According to PBEsol ΔSCF on r2SCAN+rVV10 geometries, a surface W atom (bonded to 10 W, and to S of the adsorbate; level with the adsorbate-free surface's top heavy atom; one of 2 alike) beside reacted MeSH (split into CH3S (on W) and H (on W)) on clean W(110) (adsorption density 0.88 nm⁻²) (remark: its lab check passed, but had no case like this; other products may be lower) has a core-level W 4f7/2 binding energy (from the Fermi level, calibrated to one measured line) of 31.19 eV and a core-level W 4f7/2 binding-energy shift (relative to the substrate's own line) of -0.20 eV.